ordered Mg₀.₂Hg₀.₈Se₀.₁S₀.₇Te₀.₂ in #5
functional: hybrid DFT (HSE06)
remark: doubtful: it includes the strain energy of another functional's geometry
energy of mixing from MgHg4S4Te and MgHg4Se4Te in the I-4m2 structure: -4.112 meV/atom